Computed values

At the optB86b-vdW level, CaRu2GeAs (I4mm) shows a formation energy of -0.57 eV/atom. At the r2SCAN level, trigonal Al4In2P3Sb3 (P3m1) ((11-20) biaxial strain, ε = -1%) shows a lowest optical phonon at the zone centre (negative if imaginary) of 27.38 cm⁻¹. At the PBEsol level, trigonal CaMg2AsBi (P3m1) shows a lowest optical phonon at the zone centre (negative if imaginary) of 81.20 cm⁻¹. According to HSE06, tetragonal Zr2BiKO6 (P4mm) (fixed KBiTi2O6 cell) (remark: doubtful: it relaxed to a cell whose proportions differ from the given one's by over 8%) has a calculated band gap of 4.21 eV. At the PBEsol level, rhombohedral GaIn4P3Sb2 (R3m) (+1.6% (11-20) biaxial strain, out-of-plane dimension fixed) (remark: without LO-TO splitting) shows a highest zone-center phonon of 299 cm-1. According to r2SCAN, FeSeS (Pmn21) has a formation energy of -0.40 eV/atom. At the r2SCAN level, monoclinic SnScO2 (C2/m) shows a volume of 14.9 Å³/atom. At the r2SCAN level, tetragonal CdPdYGe2 (I-4m2) (remark: without LO-TO splitting) shows a highest zone-center phonon of 281 cm-1. According to HSE06, hexagonal In3Co2Ti3 (P-62m) (fixed Zr3Co2In3 cell) has a density of states within about 0.2 eV of the Fermi level of 0.241 states/eV per atom. According to PBEsol, tetragonal CuMnN (P4/nmm) (at p = 12 GPa) has a magnetic moment of 0.89 μB/atom. At the PBE0+SOC level, NbIrSi (F-43m) (on the lattice of NbIrGe) shows a lowest optical phonon at the zone centre (negative if imaginary) of 222.9 cm⁻¹. According to r²SCAN+D3(BJ)-ATM, tetragonal AgKBr2 (P4/nmm) has a formation energy of -1.29 eV/atom. According to mBEEF, monoclinic Cu2ZnAu3Ni6 (C2/m) (remark: doubtful: it includes the strain energy of another functional's geometry) has an energy of mixing from Ni2AuZn and Ni2AuCu in the P4/mmm structure of -5.394 meV/atom. At the MN12-SX level, tetragonal Al2FeMn (P4/mmm) ((100) biaxial strain, ε = +2%) shows a calculated band gap of 0.00 eV. At the LDA level, rhombohedral GeSiCSn (R3m) (remark: without LO-TO splitting) shows a highest zone-center phonon of 732 cm-1. According to r2SCAN, tetragonal AlInLi2Se4 (I-4) has a hole mass (harmonic mean over directions) of 0.659 m_e. According to HISS, rhombohedral Ga7P6Sb (R3m) has a calculated smallest direct gap of 0.915 eV and a hole mass (harmonic mean over directions) of 0.227 m_e. At the PBEsol level, rhombohedral In4Rh3 (R-3m) shows an elastic constant C33 of 222.1 GPa, an elastic constant C44 of 47.77 GPa, a Poisson's ratio (Hill average) of 0.328, a longitudinal speed of sound in a polycrystal of 4.601 km/s, a transverse speed of sound in a polycrystal of 2.326 km/s and an elastic Debye temperature of 296.2 K. At the HSE06 level, rhombohedral AuLuF6 (R-3) (remark: doubtful: the result may have an error that comes from the set-up or the analysis; without LO-TO splitting) shows a highest zone-center phonon of 748 cm-1. At the HSE06 level, rhombohedral SnAgCu (R-3m) shows a calculated band gap of 0.00 eV. According to PBEsol, rhombohedral VCu3SSe3 (R3m) has a lowest optical phonon at the zone centre (negative if imaginary) of 76.30 cm⁻¹, a mean electronic relative permittivity of 8.562 and a long-wavelength refractive index (mean over directions) of 2.926. At the r2SCAN level, monoclinic Mg2LiNaI6 (Cm) shows a calculated smallest direct gap of 4.026 eV. According to PBEsol, orthorhombic WIrO5 (Amm2) has a density of states within about 0.2 eV of the Fermi level of 0.239 states/eV per atom. According to MACE-MPA-0 (machine-learned potential), tetragonal Pt2Co5Mn (I4/mmm) has a formation energy of -0.08 eV/atom.